formula & symmetry & functional & density of states within about 0.2 eV of the Fermi level [states/eV per atom] \\
\hline
ordered HfS$_{0.5}$SeTe$_{0.5}$ & P3m1 & rev-vdW-DF2 & 0.215 \\